Calculated properties

[r2SCAN on HSE06 geometries] monoclinic HfO2 (P21/c), Os on Hf's site, charge -3, spin 1/2, about C1 symmetry, nucleus: Hf with 7 O at 2.06 to 2.32 Å and 1 Os at 2.62 Å, 2.62 Å from the atom with the most spin (remark: hardly checked against measurements for such a metal; this charge is never the stable one; the isotropic part lacks core polarization): isotropic hyperfine coupling constant of ¹⁷⁷Hf = -9.38 MHz, axial part (A∥ − A_iso)/2 of the ¹⁷⁷Hf hyperfine tensor = -0.64 MHz
[r2SCAN+rVV10] (001)-oriented polar orthorhombic HfO2 (space group Pca2_1) between short-circuited carbon-terminated TiC(111) electrodes, 8 cation planes thick, rock-salt TiC strained to fit the film, single domain, polarization counted from cubic fluorite, planes counted from the interface that the polarization points away from (remark: not checked against measurements; an electrode reconstructed; an interface reacted): mean QTAIM charge of the cations in cation plane 1 = 2.53 e, mean QTAIM charge of the cations in cation plane 2 = 2.65 e, mean QTAIM charge of the cations in cation plane 3 = 2.65 e, mean QTAIM charge of the cations in cation plane 4 = 2.65 e, mean QTAIM charge of the cations in cation plane 5 = 2.65 e, mean QTAIM charge of the cations in cation plane 6 = 2.65 e
[DD-r2SCAN] ordered Hf0.5Zr0.5O2 (Pc, #7), W_{Hf}–H_{i}, total magnetic moment 0 μB for q = +3 and 1 μB for q = +2 (remark: the pair isn't bound at some charges; the host also self-traps holes; such barriers missed their lab check, and real ones can be far lower): classical hole-capture energy barrier from the crossing of the configuration-coordinate curves, initial charge +2 = 1.36 eV, hole capture barrier from Marcus theory (initial charge state +2) = 1.14 eV
[rev-vdW-DF2] α-cristobalite SiO2(101) with 4.9 single silanols per nm², band of the umbrella of CH3 bonded to N (4 modes per cell) at the reacting site after the step O-SiMe3* + ZrCp(NMe2)3 → O-Zr(C5H5)(NMe2)2* + SiMe3(NMe2) (earlier: SiMe3(NMe2) binds at O-H and loses NMe2 as HNMe2), 1.6 nm² cell (remark: such values missed their lab check in r2SCAN+rVV10; the product may have lower forms): intensity-weighted average harmonic wavenumber = 1400 cm⁻¹